First-principles data

Calculations on a (10-11)-oriented surface of hexagonal Zr5Sn3 intermetallic (space group P63/mcm, hexagonal) (top layer half a layer of Zr, then Sn) with r²SCAN yield an E_surf of 1.73 J/m². With r²SCAN, we obtain for the monoclinic LiGeTaO5(11-2) surface (space group C2/c, monoclinic) (top layer O, then O and Li) an E_surf of 1.00 J/m². Calculations on a (100)-oriented surface of monoclinic PdAuSe4 (palladium gold selenide) (space group P2/m, monoclinic) (top layer Se, then Se and PdAu) with r²SCAN yield an E_surf of 0.30 J/m². With r²SCAN, we obtain for a (001)-oriented surface of orthorhombic Sr2CuF6 (strontium copper fluoride) (space group Cmce, orthorhombic) (top layer half a layer of F, then 2 F and Sr2Cu) an E_surf of 0.70 J/m². With r²SCAN, we obtain for the tetragonal double perovskite strontium zinc tungstate(100) surface (top layer O, then O) an E_surf of 1.05 J/m². Calculations on a (001)-oriented surface of orthorhombic Ba3Cu2O5 (barium copper oxide) (space group Immm, orthorhombic) (top layer BaO, then CuO) with r²SCAN yield an E_surf of 0.44 J/m². With r²SCAN, we obtain for a (11-2)-oriented surface of monoclinic Tm2Al3Si2 (thulium aluminum silicide) (space group C2/m, monoclinic) (top layer Si, then Tm2Al3) an E_surf of 1.16 J/m². With r²SCAN, we obtain for a (10-10)-oriented surface of hexagonal EuAuAs (europium gold arsenide) (space group P63/mmc, hexagonal) (top layer AuAs, then 2 Eu) an E_surf of 1.13 J/m². With r²SCAN, we obtain for the tetragonal bismuth oxytelluride(101) surface (space group I4/mmm, tetragonal) (top layer Bi, then O) an E_surf of 0.43 J/m². With r²SCAN, we obtain for a (101)-oriented surface of orthorhombic SmPdAl intermetallic (space group Pnma, orthorhombic) (top layer Sm, then Pd) an E_surf of 1.14 J/m². With r²SCAN, we obtain for a (100)-oriented surface of cubic BaPtGa intermetallic (space group P213, cubic) (top layer Pt, then BaGa) an E_surf of 0.79 J/m². Calculations on the monoclinic Zr3C2O(131) surface (space group C2/m, monoclinic) (top layer Zr3C2O, then Zr3C2O) with r²SCAN yield an E_surf of 1.68 J/m². Calculations on the (110) surface of FeCo3Al2 (space group P4/mmm) (ending in FeCo3Al2 over FeCo3Al2) with r²SCAN yield an E_surf of 2.36 J/m². With r²SCAN, we obtain for the (01-12) surface of GdTi6Sn4 (space group R-3m) (ending in Sn over 2 Ti) an E_surf of 1.36 J/m². With r²SCAN, we obtain for the (100) surface of fluorite-type CoSi2 (space group Fm-3m) (ending in half a plane of Co over 2 Si) an E_surf of 2.52 J/m². Calculations on the rhombohedral iron(III) sulfate(10-14) surface (top layer O, then Fe2O3) with r²SCAN+U yield an E_surf of 0.60 J/m².